First-principles data

With r2SCAN+rVV10 on rescaled rev-vdW-DF2 geometries, we obtain for a single O-for-Ni substitution 1.4 Å under the terminating Al plane of NiAl(100) (O relaxes off the site) (remark: the same calculation in rev-vdW-DF2 missed its lab check on pure metals) an energy of segregation from the corresponding site 4.3 Å deep to this site (negative if favorable) of -2.37 eV. Calculations on Pt substituting for Cu at the unstable stacking fault for 1/6[11-2] slip on (111) in copper (Cu) (space group Fm-3m) with PBEsol on r2SCAN geometries (remark: not checked against measurements) yield a ΔE_seg (site adjacent to the fault plane, nearest position, negative = segregation favored) of -0.026 eV. With PBEsol on rescaled r2SCAN geometries (VASP), we obtain for substitutional Ge on the C site at the (4,1) stacking fault on the (0001) plane in silicon carbide (SiC) (space group P63mc) (4H polytype, Zhdanov numbers counted towards the Si face, charge 0) (remark: not checked against measurements) a ΔE_seg = E(site nearest fault plane) − E(bulk hexagonal site) of 0.023 eV and a minimum segregation energy near the stacking fault (bulk h-site reference, negative for binding) of -0.020 eV. Calculations on the Si_Ir antisite 0.8 Å below the Si-terminated IrSi(011) surface (axes b < a < c) with rev-vdW-DF2 (remark: this method missed its lab check on pure metals; metastable, as the impurity lies lower away from the site; reference state: a whole plane shifted sideways, so it may depend on the slab's size) yield an energy of segregation from the corresponding site 3.5 Å deep to this site (negative if favorable) of -0.46 eV. With RPBE on rescaled rev-vdW-DF2 geometries, we obtain for antimony substituting for a single silicon atom 0.6 Å beneath the nickel-terminated (100) surface of delta-Ni2Si (axes b < a < c, Sb relaxes off the site) (remark: the same calculation in rev-vdW-DF2 missed its lab check on pure metals) an energy of segregation from the corresponding site 3.5 Å deep to this site (negative if favorable) of -1.84 eV. With RPBE on r2SCAN geometries, we obtain for Au substituting for Rh at the (111) coherent twin boundary in rhodium (Rh) (space group Fm-3m) (remark: not checked against measurements) a ΔE_seg (site adjacent to the fault plane, nearest position, negative = segregation favored) of -0.018 eV. Calculations on P substituting for Ge at the (111) coherent twin boundary in germanium (Ge) (space group Fd-3m) (charge 0, with its carrier, as in a heavily doped crystal) with r2SCAN (VASP) (remark: not checked against measurements) yield a ΔE_seg (site adjacent to the fault plane, nearest position, negative = segregation favored) of -0.029 eV and a ΔE_seg (most favorable site near the fault, negative = segregation favored) of -0.035 eV. Calculations on Hf on Ir's site at the antiphase boundary on (110) in IrAl (space group Pm-3m) (with a shift of 1/2[1-11], after sliding sideways from the ideal structure) with RPBE on r2SCAN geometries (remark: not checked against measurements) yield a ΔE_seg (site adjacent to the fault plane, nearest position, negative = segregation favored) of -1.555 eV. Calculations on Se_N at the (10-10) IDB* inversion domain boundary in gallium nitride (GaN) (space group P63mc) (charge +1) with PBEsol on r2SCAN geometries (remark: not checked against measurements) yield a ΔE_seg (site adjacent to the fault plane, nearest position, negative = segregation favored) of 0.049 eV and a ΔE_seg (most favorable site near the fault, negative = segregation favored) of -0.075 eV. Calculations on the NiSi(111) slab with one Sb atom substituted at the Ni site 0.3 Å below its Ni/Si-terminated surface (axes b < a < c, Sb relaxes off the site) with rev-vdW-DF2 (remark: this method missed its lab check on pure metals; reference state: metastable, as a structure with a displaced host atom lies over 1 eV lower) yield an energy of segregation from the corresponding site 4.0 Å deep to this site (negative if favorable) of -3.77 eV. With PBEsol on r2SCAN geometries, we obtain for vanadium replacing gold at the intrinsic stacking fault on the (111) plane in gold (Au) (space group Fm-3m) (remark: not checked against measurements) a ΔE_seg (site adjacent to the fault plane, nearest position, negative = segregation favored) of 0.078 eV and a ΔE_seg (most favorable site near the fault, negative = segregation favored) of 0.004 eV. With PBEsol on r2SCAN geometries, we obtain for Ti on Rh's site at the antiphase boundary on (110) in RhAl (space group Pm-3m) (with a shift of 1/2[1-11], after sliding sideways from the ideal structure) (remark: not checked against measurements; the guest's magnetic state differs between sites) a ΔE_seg (site adjacent to the fault plane, nearest position, negative = segregation favored) of -0.861 eV. Calculations on Ir substituting for Al at the unstable stacking fault for 1/6[11-2] slip on (111) in aluminum (Al) (space group Fm-3m) with RPBE on r2SCAN geometries (remark: not checked against measurements) yield a ΔE_seg (site adjacent to the fault plane, nearest position, negative = segregation favored) of 0.047 eV and a ΔE_seg (most favorable site near the fault, negative = segregation favored) of -0.055 eV. Calculations on Au on Ir's site at the coherent twin boundary on (111) in Ir (space group Fm-3m) with PBEsol on r2SCAN geometries (remark: not checked against measurements) yield a ΔE_seg (site adjacent to the fault plane, nearest position, negative = segregation favored) of -0.105 eV. Calculations on N-terminated ε-TaN(10-11) with one Ta atom 0.9 Å below the surface replaced by O (O relaxes off the site) with r2SCAN+rVV10 on rescaled rev-vdW-DF2 geometries (remark: the same calculation in rev-vdW-DF2 missed its lab check on pure metals; a host atom moved far off its site; metastable, as the impurity lies over 1 eV lower away from the site; reference state: metastable, as the impurity lies over 1 eV lower away from the site) yield an energy of segregation from the corresponding site 3.3 Å deep to this site (negative if favorable) of -1.76 eV. Calculations on silicon on a gallium site at an antiphase domain boundary lying on (110) in gallium arsenide (GaAs) (space group F-43m) (after sliding sideways from the ideal structure, charge +1) with PBEsol on rescaled r2SCAN geometries (VASP) (remark: not checked against measurements; the reference site may not be converged) yield a ΔE_seg (site adjacent to the fault plane, nearest position, negative = segregation favored) of -0.160 eV. With r2SCAN+rVV10 on rescaled rev-vdW-DF2 geometries, we obtain for Sb in place of one Nb atom 0.7 Å below the Si-terminated NbSi2(10-12) surface (Sb relaxes off the site) (remark: the same calculation in rev-vdW-DF2 missed its lab check on pure metals; reference state: metastable, as a structure with a displaced host atom lies lower) an energy of segregation from the corresponding site 4.1 Å deep to this site (negative if favorable) of -3.97 eV. With r²SCAN, we obtain for Si substituting for Nb at the (112) coherent twin boundary in niobium (Nb) (space group Im-3m) (after sliding sideways from the ideal structure) (remark: not checked against measurements; the reference site may not be converged) a ΔE_seg (site adjacent to the fault plane, nearest position, negative = segregation favored) of -0.152 eV. Calculations on Fe_Al at the (0001) I2 stacking fault in aluminum nitride (AlN) (space group P63mc) (charge 0) with r²SCAN (remark: not checked against measurements) yield a ΔE_seg (site adjacent to the fault plane, nearest position, negative = segregation favored) of -0.104 eV and a change in fault energy per 1% of sites, estimated for a dilute random solid solution of -2.6 mJ/m². Calculations on Mg_Zn at the (0001) I2 stacking fault in zinc oxide (ZnO) (space group P63mc) (charge 0) with HSE06 on r2SCAN geometries (remark: not checked against measurements) yield a ΔE_seg (site adjacent to the fault plane, nearest position, negative = segregation favored) of 0.024 eV and a ΔE_seg (most favorable site near the fault, negative = segregation favored) of 0.001 eV. With RPBE on rescaled rev-vdW-DF2 geometries, we obtain for Ag occupying a single Ru vacancy in CsCl-type RuSi, 2.2 Å below the mixed Ru–Si termination of the (110) surface (remark: the same calculation in rev-vdW-DF2 missed its lab check on pure metals; reference state: run without spin, though it may be magnetic) an energy of segregation from the corresponding site 4.2 Å deep to this site (negative if favorable) of -0.60 eV. With PBEsol on rescaled r2SCAN geometries (VASP), we obtain for Pt_Ru at the ISF on the (111) plane in ruthenium (Ru) (space group Fm-3m) (remark: not checked against measurements) a ΔE_seg (site adjacent to the fault plane, nearest position, negative = segregation favored) of 0.429 eV and a ΔE_seg (most favorable site near the fault, negative = segregation favored) of -0.027 eV. Calculations on Bi substituting for Ta at the (112) coherent twin boundary in tantalum (Ta) (space group Im-3m) (after sliding sideways from the ideal structure) with PBEsol on r2SCAN geometries (remark: not checked against measurements; the reference site may not be converged) yield a ΔE_seg (site adjacent to the fault plane, nearest position, negative = segregation favored) of -0.087 eV. Calculations on substitutional O on the Si site at a stacking fault on the (001) plane in titanium disilicide (TiSi2) (space group Fddd) (with a shift of 1/4[110], axes b < a < c) with PBEsol on r2SCAN geometries (remark: not checked against measurements; the reference site may not be converged; a lower structure may be missing) yield a ΔE_seg (site adjacent to the fault plane, nearest position, negative = segregation favored) of -0.196 eV. With r²SCAN, we obtain for Bi substituting for Mo at the unstable stacking fault for 1/2[1-11] slip on (110) in molybdenum (Mo) (space group Im-3m) (remark: not checked against measurements; the reference site may not be converged) a ΔE_seg (site adjacent to the fault plane, nearest position, negative = segregation favored) of -1.084 eV and a change in fault energy per 1% of sites, estimated for a dilute random solid solution of -45.4 mJ/m². With rev-vdW-DF2, we obtain for one W atom replacing one Sc atom 2.6 Å under the Sc-terminated (010) face of ScSi (axes c < a < b) (remark: this method missed its lab check on pure metals; run without spin, though it may be magnetic; reference state: run without spin, though it may be magnetic) an energy of segregation from the corresponding site 4.8 Å deep to this site (negative if favorable) of 0.18 eV. Calculations on Si on In's site at the intrinsic stacking fault on (111) in InAs (space group F-43m) (charge +1) with HSE06 on r2SCAN geometries (VASP) (remark: not checked against measurements; uncertain by about 0.005 eV from the potential step across the fault) yield a dopant segregation energy at the site closest to the fault plane, taken from the side of the polar fault with the lower dopant energy, negative values meaning segregation is favored of 0.023 eV and a minimum segregation energy over sites near the planar fault, for the side of the polar fault on which the defect has the lower energy, negative if bound to the fault of -0.008 eV. Calculations on W substituting for Ag at the (111) coherent twin boundary in silver (Ag) (space group Fm-3m) with PBEsol on r2SCAN geometries (remark: not checked against measurements; this method finds another magnetic state) yield a ΔE_seg (site adjacent to the fault plane, nearest position, negative = segregation favored) of 0.093 eV and a ΔE_seg (most favorable site near the fault, negative = segregation favored) of 0.028 eV. With RPBE on rescaled rev-vdW-DF2 geometries, we obtain for Sb substituting for one Si atom at a depth of 3.0 Å in Co/Si-terminated CoSi(100) (remark: the same calculation in rev-vdW-DF2 missed its lab check on pure metals) an energy of segregation from the corresponding site 4.4 Å deep to this site (negative if favorable) of -0.16 eV. With PBEsol on r2SCAN geometries, we obtain for Mn_Zn at the ISF on the (111) plane in zinc selenide (ZnSe) (space group F-43m) (charge 0) (remark: not checked against measurements) a ΔE_seg (site adjacent to the fault plane, nearest position, negative = segregation favored) of -0.015 eV. Calculations on Sc_Zr at the (0001) I2 stacking fault in zirconium (Zr) (space group P63/mmc) with RPBE on r2SCAN geometries (remark: not checked against measurements) yield a ΔE_seg (site adjacent to the fault plane, nearest position, negative = segregation favored) of 0.088 eV and a ΔE_seg (most favorable site near the fault, negative = segregation favored) of 0.016 eV. Calculations on N substituting for P at the (111) coherent twin boundary in indium phosphide (InP) (space group F-43m) (a rotation twin, charge 0) with HSE06 on r2SCAN geometries (VASP) (remark: not checked against measurements) yield a ΔE_seg (site adjacent to the fault plane, nearest position, negative = segregation favored) of -0.016 eV.